DFT results

a single SnTe sheet adopting the SnS crystal structure (+4% equibiaxial strain, uniform 180° polarization switching, no cell relaxation) was studied in DFT (PBEsol) (remark: not checked against measurements), where its ferroelectric switching barrier equals 3.89 meV per 4-atom cell.